Q: What does RPBE ΔSCF on r2SCAN+rVV10 geometries give for a Pt atom (bonded to 6 C) of gaseous (1,5-cyclooctadiene)dimethylplatinum (PtMe2(cod)) (free gas-phase molecule) (remark: its lab check passed, but lacked some of these elements; less sure for a transition metal in a compound)?
A: The core-level Pt 4f7/2 binding-energy shift (relative to Pt bonded to 8 C in gaseous Pt(MeCp)Me3) is -0.73 eV.

Task: estimate the DD-r2SCAN result for a substitutional Ag impurity at the Si site (AgSi) in 4H-silicon carbide (space group #186) (Si_h site, net magnetic moment 2 μB when the charge is +1 and 3 μB when it is 0) (remark: such values missed their lab check).
Answer: Eem for electron capture at q = +1 (vertical, if radiative) 2.88 eV, vertical photoionisation energy for electron release from charge state 0 3.29 eV, vertical PL energy, valence band hole captured by the defect at q = 0 0.21 eV and vertical photoionisation energy for hole release from charge state +1 0.62 eV

Q: What does RPBE-D3//r2SCAN+rVV10 give for HF adsorbed on bare diamond(100), with symmetric dimers (2×1) (coverage 0.99 per nm², intact) (remark: the same calculation in r2SCAN+rVV10 missed its lab check)?
A: The electronic adsorption energy ΔE_ads, exothermic negative is -0.15 eV.

Task: estimate the r2SCAN+rVV10 result for the reaction RuO4 → RuO3* + O* at a full inhibitor layer of acetylacetone (enol) (bound by Hacac → C5H7O2* + ½ H2; 2.5 per nm²), less one molecule per cell, on clean (0001) facet of Ru (in-plane cell area 1.57 nm²) (remark: not checked against measurements; other bonds change too).
Answer: ΔEr for forming the adsorbed products from the non-interacting reactants -6.22 eV

Q: What does DFT (r2SCAN) give for Tl-doped Ge (Fd-3m, 3.4×10²⁰ cm⁻³, 0.781 at.% substitutional Tl) (periodic arrangement of neutral dopant atoms, undoped bulk r2SCAN cell dimensions, without spin-orbit coupling, E_CBM evaluated at L) (remark: the same calculation in HSE06 missed its lab check; the band edge that is followed isn't the host's outermost in this method)?
A: The theoretical change in Eg on adding as many holes to the undoped host in jellium is 0.004 eV.

Task: estimate the r2SCAN+rVV10 result for (Be, Sn)-codoped w-AlN with Be on 25% and Sn on 25% of cation sites (fully relaxed, single Al24Be12Sn12N48 SQS).
Answer: density 4.586 g cm⁻³, effective frequency of polar phonons polarized perpendicular to c 550 cm^-1 and effective frequency of polar phonons polarised along c 516 cm^-1

Task: estimate the PBE0-D3(BJ) on r2SCAN+rVV10 geometries result for the reaction Ta-N + HF → Ta-F + H-N of one molecule with one Ta-N bond in amorphous Ta3N5 (at one 2.16 Å bond picked as typical, with the attacked Ta bonded to 7 N, and the leaving N to 4 Ta at angles of 101°, 102° and 138° to the bond) (remark: a learned potential made the glass).
Answer: theoretical zone-center band gap of the bare supercell before adding the molecule 3.05 eV

Q: What does r2SCAN+rVV10 give for the reaction Cu(acac)* + Hacac(g) → Cu(acac)2* + H* (on O) at a top Cu atom (originally bonded to 3 O) on clean CuO(111) surface (1.39 nm² slab cell) (remark: not checked against measurements; a state may be metastable; crowded by its periodic images; r2SCAN+rVV10 distorts this crystal's cell)?
A: The ligand uptake energy (negative = exothermic) is -1.10 eV.

Q: What does r2SCAN+rVV10 give for (Zn, V)-codoped w-AlN with Zn on 16.7% and V on 8.33% of cation sites (fully relaxed, single Al36Zn8V4N48 SQS)?
A: The volume/cation is 21.36 Å^3, the c/a lattice parameter ratio is 1.603 and the ⟨u⟩ is 0.3801.

Q: What does r2SCAN with semicore states give for an O atom (bonded to 3 In and 1 Zn at 1.97 to 2.31 Å) in amorphous In-Ga-Zn oxide (In:Ga:Zn = 1:1:2) (defect-free, quenched sample 5) (remark: such values missed their lab check; a learned potential made the glass)?
A: The C_Q(¹⁷O) is -2.16 MHz.

Q: What does RPBE//r2SCAN+rVV10 give for the reaction SiH2Br2(g) → SiH2Br* + Br* (dissociative adsorption) at two bonded surface atoms (bare Si and bare Si) on Si(110) with all other surface sites terminated by H (A_cell = 1.25 nm²) (remark: not checked against measurements)?
A: The reactant Ead (negative for exothermic adsorption) is 0.19 eV and the product energy relative to the isolated reactants is -1.47 eV.

Task: estimate the rev-vdW-DF2 result for solid Zn2(C5H11N2)4 (C5H11N2 has SMILES C=C(C)[N-]N(C)C) (crystal type: molecular, space group: P21, formula units per primitive cell: 2).
Answer: average zinc–nitrogen bond length 2.175 angstrom, average zinc–carbon bond length 2.063 angstrom, shortest non-bonded N...H distance between molecules 2.49 angstrom, closest intermolecular H···H contact 2.16 angstrom and shortest non-bonded C...H distance between molecules 2.85 angstrom